{"compound": "CTe2", "space_group": "Pa-3", "method": "LDA", "N(E) within ~0.4 eV of EF [states/eV per atom]": 0.523}
{"compound": "BaSrIrO₄", "space_group": "#107", "method": "vdW-DF-C09", "remark": "doubtful: the cells may be in different spin or electronic states, so their differences needn't come from the stated change", "N(E) within ~0.4 eV of EF [states/eV per atom]": 0.467}
{"compound": "W₄Cr₉", "space_group": "#166", "system": "-2.4% (0001) biaxial strain", "method": "HSE06", "N(E) within ~0.4 eV of EF [states/eV per atom]": 0.662, "E_strained − E_unstrained [meV/atom]": 28.31, "average in-plane stress (tensile positive) [GPa]": -15.98}
{"compound": "Mn₃Fe₃PdNi", "space_group": "#12", "method": "r²SCAN", "N(E) within ~0.4 eV of EF [states/eV per atom]": 0.771, "spin polarization near the Fermi level [%]": -40.91, "maximum spin magnetic moment on a single atom [μ_B]": 3.493}